With r2SCAN+rVV10, we obtain for the (001) surface of GaInO4Zn (P2_1/m, no. 11) a VBM depth below vacuum (semi-local functional) of 6.58 eV and a semilocal EA of 4.92 eV.